Calculated properties

## MnSbS$_2$Br (space group C2/m), antiferromagnetic order between adjacent (001) planes
hybrid DFT (HSE06) results
calculated smallest direct gap: 2.191 eV
maximum local spin moment: 4.470 μ_B

## ordered Zr$_{0.5}$Ti$_{0.5}$CoAs (space group P$\bar{4}$m2)
PET-OMat-S+D3(BJ) (machine-learned potential) results
heat of formation: -0.9 eV/atom

## LuIn$_2$GaO$_6$ (space group P$\bar{6}$m2)
DFT (r2SCAN) results
calculated smallest direct gap: 2.083 eV

## ScAsSe$_2$Te, two-dimensional structure
DFT-PBEsol results
remark: without LO-TO splitting
highest Γ-point phonon frequency: 262 cm⁻¹

## Sr$_2$BiTaO$_6$ (space group R$\bar{3}$), +3% biaxial strain parallel to (0001), zero out-of-plane strain
DFT (LDA) results
calculated smallest direct gap: 2.211 eV

## Ge2SSe (space group R-3m)
DFT-PBEsol results
remark: without LO-TO splitting
highest Γ-point phonon frequency: 245 cm⁻¹

## Ta$_4$AlTe$_8$ (space group F$\bar{4}$3m)
SevenNet-l3i5 (machine-learned potential) results
heat of formation: -0.4 eV/atom

## IrCo$_3$ (space group P$\bar{6}$m2), biaxial ε$_∥$ = -1%, (0001) plane
revTPSS results
DOS within ~0.2 eV of E$_F$: 1.068 states/eV per atom
avg. Fermi velocity v$_F$: 2.963 10⁵ m/s
spin polarization near the Fermi level: -18.50 %
maximum local spin moment: 1.706 μ_B

## OsIrSe$_4$ (space group P2/m)
DFT (LDA) results
DOS within ~0.2 eV of E$_F$: 1.006 states/eV per atom

## ordered NiSi$_{0.25}$Ge$_{0.75}$ (space group Pm)
DFT-PBEsol results
lattice parameter along the a axis: 5.278 angstrom
unit cell dimension b: 3.407 angstrom
lattice parameter c: 5.694 angstrom
crystallographic density D$_x$: 7.796 g cm⁻³
mean nearest-neighbor separation: 2.309 angstrom
lattice parameter β (conventional cell): 90.03 degrees

## Au2CuSn3 (space group P63/mcm)
DFT-PBE results
elastic tensor component C$_{33}$: 151.4 GPa
elastic tensor component C$_{44}$: 30.25 GPa

## Rh2Co3Cu3Al8 (space group Pmm2)
DFT-PBEsol results
lattice parameter along the a axis: 2.903 angstrom
unit cell dimension b: 5.838 angstrom
lattice parameter c: 11.65 angstrom
crystallographic density D$_x$: 6.633 g cm⁻³
mean nearest-neighbor separation: 2.492 angstrom
shortest Co–neighbor distance in the first coordination shell: 2.451 angstrom